First-principles data

Crystal & Space group & Theory & Average nearest-neighbor distance at the 6-coordinate Co site [Å] \\
\hline
monoclinic Ti$_7$CoSi$_8$ & Pm, monoclinic & PBEsol & 2.428 \\